First-principles data

Calculations on the (W(In)–Mg(Zn)) defect complex in IGZO (space group P2/m, no. 10) (Ga and Zn ordered in rows, charge +2, spin 1/2, on the In site with 6 O at a mean 2.19 Å, about C1 symmetry, nucleus: O with 1 W at 2.01 Å, 1 Zn at 2.06 Å and 2 In at 2.22 to 2.24 Å, 2.01 Å from the atom with the most spin, the higher in isotropic coupling's size of 2 such) with hybrid DFT (HSE06) (remark: sensitive to the k-mesh) yield a principal ¹⁷O hyperfine value (smallest in size) of 1.00 MHz, a principal ¹⁷O hyperfine value (middle in size) of 1.54 MHz, a principal ¹⁷O hyperfine value (largest in size) of -14.5 MHz and a core-polarization part of the isotropic ¹⁷O hyperfine coupling of 2.18 MHz.